{"compound": "Nb6Mn6GeSi5", "space_group": "P-62m", "method": "DFT (r2SCAN)", "energy of formation [eV/atom]": -0.56}
{"compound": "NaLi2MnAl3O7", "space_group": "R3m", "method": "r2SCAN+U", "energy of formation [eV/atom]": -2.79}